Calculated properties

Q: What does r2SCAN give for an isolated Cr solute atom in tau-boride U2Co21B6 (remark: it replaces Co; with a chemical potential of 0.0 eV for the replaced atom)?
A: The solution energy relative to the elemental solute is 0.12 eV.